crystal & space group & system & theory & r$_{min}$(Ru–P), charge state q = +2 [angstrom] & r$_{min}$(Ru–Al), charge state q = +1 [angstrom] & r$_{min}$(Ru–Al), charge state q = 0 [angstrom] & r$_{min}$(Ru–P), charge state q = -1 [angstrom] & r$_{min}$(Ru–P), charge state q = -2 [angstrom] \\
\hline
ordered In$_{0.5}$Al$_{0.5}$P & P-4m2 & interstitial Ru atom (Ru$_{i}$) & DFT-r2SCAN & 2.54 & 2.52 & 2.47 & 2.38 & 2.48 \\